pristine TiN(100), reaction Mo(CO)6 → Mo(CO)5* + CO* at a full inhibitor layer of thiophene (bound by thiophene → C4H3S* + ½ H2; 3.9 per nm²), less one molecule per cell,, surface cell area 1.78 nm², p = 10 Pa by transition-state theory on r2SCAN+rVV10 (remark: not checked against measurements; other bonds change too; the inhibitors move aside, over an unknown barrier; with estimated vibrations) → log k_b (base 10, backward reaction, s⁻¹) at 250 °C 5.4
bare (0001) face of ruthenium, bis(cyclopentadienyl)cobalt adsorbed on a full inhibitor layer of butanethiol (bound by BuSH → C4H9S* + ½ H2; 5.7 per nm²), surface cell area 1.57 nm², p = 10 Pa by transition-state theory on r2SCAN+rVV10 (remark: not checked against measurements; with estimated vibrations) → log10(equilibrium coverage) of the molecularly adsorbed species at 250 °C, as a fraction of sites and with reactions neglected -8.3
bare (110) face of tungsten, reaction Hf(NMe2)4 → Hf(NMe2)3* + NMe2* (Hf(NMe2)4 = tetrakis(dimethylamido)hafnium) at a full inhibitor layer of CF3C2H4SH (bound by CF3C2H4SH → C3H4SF3* + ½ H2; 6.1 per nm²), surface cell area 1.48 nm² by rev-vdW-DF2//r2SCAN+rVV10 (remark: not checked against measurements; a surface atom is drawn up, over an unknown barrier; from a constrained structure, not a true saddle) → transition-state energy relative to the separated reactants 9.31 eV, surface reaction barrier starting from the adsorbed state 9.82 eV, shift of the transition-state energy by the inhibitor, inhibited less uninhibited surface, each at its best site 12.31 eV
amorphous SiO2 surface with 4.1 F atoms per nm², tetrakis(ethylmethylamido)hafnium adsorbed, surface cell area 1.45 nm² by r2SCAN+rVV10 (remark: one patch of a glass that a learned potential made; the slab has a lower form) → shortest adsorbate–surface N–Si distance (N of the adsorbate, Si of the surface) 1.85 Å, shortest adsorbate–surface Hf–F distance (Hf of the adsorbate, F of the surface) 2.23 Å, maximum fractional increase in the molecule's Hf-N bond length upon adsorption 19 %, Q_Bader(adsorbate) 0.13 e
model ruthenium native oxide, disordered RuO2 on Ru(0001), OH density 3.8 per nm², reaction RuCpEt(CO)2 → RuC7H5O2* + C2H5* (RuCpEt(CO)2 = dicarbonyl(cyclopentadienyl)(ethyl)ruthenium), surface cell area 1.57 nm², p = 10 Pa by transition-state theory on rev-vdW-DF2//r2SCAN+rVV10 (remark: this method missed its lab check on sticking probabilities; its electronic state is in doubt; one patch of a glass that a learned potential made) → log10(net TOF / s⁻¹) at 150 °C, without competing reactions -6.0, log10(net TOF / s⁻¹) at 250 °C, without competing reactions -4.9, log10(net TOF / s⁻¹) at 350 °C, without competing reactions -4.1, log10(net TOF / s⁻¹) at 450 °C, without competing reactions -4.8
a-HfO2 with a surface OH coverage of 6.7 per nm², (cyclopentadienyl)trimethoxohafnium adsorbed on a full inhibitor layer of aniline (bound by aniline + OH* → C6H6N* + H2O; 4.2 per nm²), surface cell area 1.19 nm², p = 10 Pa by transition-state theory on HSE06-D3(BJ)//r2SCAN+rVV10 (remark: not checked against measurements; one patch of a glass that a learned potential made; with estimated vibrations) → log10(equilibrium coverage) of the molecularly adsorbed species at 250 °C, as a fraction of sites and with reactions neglected -8.2
bare (111) face of copper, reaction Ru(chd)(CO)3 → Ru(CO)3* + chd* (Ru(chd)(CO)3 = tricarbonyl(1,3-cyclohexadiene)ruthenium) at a full inhibitor layer of butanethiol (bound by BuSH → C4H9S* + ½ H2; 6.1 per nm²), surface cell area 1.48 nm² by optB88-vdW//r2SCAN+rVV10 (remark: not checked against measurements; a surface atom is drawn up, over an unknown barrier; its electronic state is in doubt; the top may be a constrained point on the way into the layer) → transition-state energy relative to the separated reactants 2.90 eV, shift of the transition-state energy by the inhibitor, inhibited less uninhibited surface, each at its best site 3.52 eV
bare amorphous Al2O3, reaction Ru(dmbd)(CO)3 → RuC9H10O3* (in which its C bonds to the surface's O; Ru(dmbd)(CO)3 = tricarbonyl(2,3-dimethylbutadiene)ruthenium), 1.11 nm² cell, gas at 10 Pa by transition-state theory on optB88-vdW//r2SCAN+rVV10 (remark: r2SCAN+rVV10 missed its lab check on sticking probabilities; one patch of a glass that a learned potential made; the product can fall back, so it assumes a further step that takes 1 s) → log10(net TOF / s⁻¹) at 150 °C, without competing reactions -3.0, log10(net TOF / s⁻¹) at 250 °C, without competing reactions -5.4, log10(net TOF / s⁻¹) at 350 °C, without competing reactions -7.1, log10(net TOF / s⁻¹) at 450 °C, without competing reactions -8.3
hydroxylated monoclinic ZrO2(-111), with 4.5 bridging OH per nm², reaction O-H* + Ru(cymene)(chd) → O-Ru(chd)(cymene·H)* (Ru(cymene)(chd) = (1,3-cyclohexadiene)(p-cymene)ruthenium), 1.33 nm² cell by HSE06-D3(BJ)//r2SCAN+rVV10 (remark: not checked against measurements) → ΔE, separated reactants → adsorbed products 0.00 eV
bare (110) face of molybdenum, reaction Mo(CO)6 → Mo(CO)5* + CO* at a full inhibitor layer of butyltrihydroxysilane (bound by Si(nBu)(OH)3 → SiC4H11O3* + ½ H2; 5.2 per nm²), less one molecule per cell,, surface cell area 1.54 nm² by rev-vdW-DF2//r2SCAN+rVV10 (remark: not checked against measurements; from a constrained structure, not a true saddle; the reference layer relaxed to a lower form) → transition-state energy relative to the separated reactants 4.23 eV, surface reaction barrier starting from the adsorbed state 4.61 eV, shift of the transition-state energy by the inhibitor, inhibited less uninhibited surface, each at its best site 8.85 eV
Si(100)-(2×1), with one H on each dimer atom, carrying the product of Si-H* + Ru(tmm)(CO)3 → Si-Ru(CO)3(tmm·H)*, H2 adsorbed, surface cell area 1.18 nm² by transition-state theory on HSE06-D3(BJ)//r2SCAN+rVV10 (remark: not checked against measurements; the precursor's own reaction is doubtful) → log10 of the molecular desorption rate constant in s⁻¹ at 150 °C 12.3, log10 of the molecular desorption rate constant in s⁻¹ at 250 °C 12.2, log10 of the molecular desorption rate constant in s⁻¹ at 350 °C 12.1, log10 of the molecular desorption rate constant in s⁻¹ at 450 °C 12.0
bare Co(0001), reaction CoCp(CO)2 → Co(CO)2* + C5H5* (CoCp(CO)2 = dicarbonyl(cyclopentadienyl)cobalt) at a full inhibitor layer of acetylacetone (enol) (bound by Hacac → C5H7O2* + ½ H2; 2.7 per nm²), 1.47 nm² cell, gas at 10 Pa by transition-state theory on rev-vdW-DF2//r2SCAN+rVV10 (remark: not checked against measurements; a higher saddle may lie on the way; an unconfirmed saddle; the inhibitors move aside, over an unknown barrier; the product can fall back, so it assumes a further step that takes 1 s; with estimated vibrations) → log10(net TOF / s⁻¹) at 150 °C, without competing reactions -24.8, log10(net TOF / s⁻¹) at 250 °C, without competing reactions -20.8, log10(net TOF / s⁻¹) at 350 °C, without competing reactions -19.6
GaN(0001) fully covered by OH and H2O in a 3:1 ratio, one per top Ga site, reaction O-H* + MoO2Cl2 → O-MoOCl2(OH)*, surface cell area 1.05 nm², p = 10 Pa by transition-state theory on ωB97M-V//r2SCAN+rVV10 (remark: r2SCAN+rVV10 missed its lab check on sticking probabilities; includes a rearrangement of the surface; other bonds change too; the polar slab has an unscreened field; the slab has a lower form; with estimated vibrations) → log10 k_fwd (k_fwd in s⁻¹, adsorbed reactant) at 250 °C 4.9
OH-covered wurtzite CoO(0001) (5.7 bridging OH/nm²) as a model for the native oxide on Co, reaction O-H* + MoO2Cl2 → O-MoO2Cl* + HCl at a full inhibitor layer of acetylacetone (enol) (bound by Hacac + OH* → C5H7O2* + H2O; 2.8 per nm²), surface cell area 1.40 nm², p = 10 Pa by transition-state theory on r2SCAN+rVV10 (remark: not checked against measurements; from a constrained structure, not a true saddle; the top may be a constrained point on the way into the layer; the true top may be higher; with estimated vibrations) → log10(net TOF / s⁻¹) at 250 °C, without competing reactions -4.3, log10(net TOF / s⁻¹) at 400 °C, without competing reactions -0.6, log10(net TOF / s⁻¹) at 550 °C, without competing reactions 1.8
amorphous MoO3 with 4.1 OH per nm² (a model of molybdenum's native oxide), carrying the product of Ru(cymene)(chd) → Ru(cymene)* + chd, reaction Ru(cymene)* + H2 → Ru(H2)* + cymene, surface cell area 1.46 nm² by HSE06-D3(BJ)//r2SCAN+rVV10 (remark: not checked against measurements; a lower path may exist; from a constrained structure, not a true saddle; includes a rearrangement of the surface; one patch of a glass that a learned potential made; the precursor's own reaction is doubtful) → surface reaction barrier starting from the adsorbed state 1.32 eV
H-terminated Si0.5Ge0.5(100)-(2×1) (one H per dimer atom), reaction Si-H* + HfCp(NMe2)3 → Si-Hf(C5H5)(NMe2)2* + HNMe2 (HfCp(NMe2)3 = (cyclopentadienyl)tris(dimethylamido)hafnium), surface cell area 1.22 nm², p = 10 Pa by transition-state theory on ωB97M-V//r2SCAN+rVV10 (remark: r2SCAN+rVV10 missed its lab check on sticking probabilities; one random arrangement of the alloy; with estimated vibrations) → log10 k_fwd (k_fwd in s⁻¹, adsorbed reactant) at 250 °C 5.1
amorphous Si3N4 surface with 4.3 NH2 nm⁻² and 4.3 NH nm⁻², reaction N-H* + Ru(EtCp)(dmpd) → N-Ru(dmpd)* + EtCpH (Ru(EtCp)(dmpd) = (2,4-dimethylpentadienyl)(ethylcyclopentadienyl)ruthenium) at a full inhibitor layer of acetic acid (bound by AcOH + NH2* → C2H3O2* + NH3; 4.3 per nm²), less one molecule per cell,, surface cell area 1.16 nm², p = 10 Pa by transition-state theory on r2SCAN+rVV10 (remark: not checked against measurements; a spectator ligand has slipped on or left its metal; its edge-sharing tetrahedra may be unusually reactive; one patch of a glass that a learned potential made; the slab has a lower form; with estimated vibrations) → log k_b (base 10, backward reaction, s⁻¹) at 250 °C 9.3
bare cubic TaN(100), distorted, reaction C2H3O2* + H2 → AcOH + H* at a full inhibitor layer of acetic acid (bound by AcOH → C2H3O2* + ½ H2; 5.2 per nm²), 1.54 nm² cell, gas at 10 Pa by transition-state theory on rev-vdW-DF2//r2SCAN+rVV10 (remark: r2SCAN+rVV10 missed its lab check on layers' densities and losses; a structure isn't fully relaxed; the ideal slab's distortion is peculiar to this cell; the top comes before the co-reactant splits) → E_a(from adsorbed state, 250 °C) in the Arrhenius rate law 1.20 eV, log10 k_fwd (k_fwd in s⁻¹, adsorbed reactant) at 250 °C 0.8, log k_b (base 10, backward reaction, s⁻¹) at 250 °C 12.0, decadic logarithm of the reaction probability per incident molecule at 250 °C -23.1
bare (111) face of rhodium, reaction MoO2Cl2 → MoO2Cl* + Cl* at a full inhibitor layer of butanethiol (bound by BuSH → C4H9S* + ½ H2; 7.0 per nm²), less one molecule per cell,, surface cell area 0.99 nm², p = 10 Pa by transition-state theory on rev-vdW-DF2//r2SCAN+rVV10 (remark: not checked against measurements; its electronic state is in doubt; r2SCAN+rVV10's magnetism here may be an artefact; the product can fall back, so it assumes a further step that takes 1 s; the reference layer relaxed to a lower form; with estimated vibrations) → log10(net TOF / s⁻¹) at 250 °C, without competing reactions -25.9, log10(net TOF / s⁻¹) at 400 °C, without competing reactions -23.1, log10(net TOF / s⁻¹) at 550 °C, without competing reactions -21.3
bare (110) face of tantalum, reaction Hf(NMe2)4 → HfC6H18N3* + C2H5N* + H* (in which further bonds part too; Hf(NMe2)4 = tetrakis(dimethylamido)hafnium), surface cell area 1.23 nm², p = 10 Pa by transition-state theory on optB88-vdW//r2SCAN+rVV10 (remark: r2SCAN+rVV10 missed its lab check on sticking probabilities; crowded by its periodic images; other bonds change too; with estimated vibrations) → log10(net TOF / s⁻¹) at 150 °C, without competing reactions 4.1, log10(net TOF / s⁻¹) at 250 °C, without competing reactions 4.1, log10(net TOF / s⁻¹) at 350 °C, without competing reactions 4.0, log10(net TOF / s⁻¹) at 450 °C, without competing reactions 4.0